First-principles data

Calculations on tetragonal Sn4MnSe5 [I4] with GGA-PBEsol yield an atomic volume of 25 Å³/atom.
Calculations on orthorhombic Zn2Ca2S3O [Pmm2] with GGA-PBEsol yield an atomic volume of 18 Å³/atom.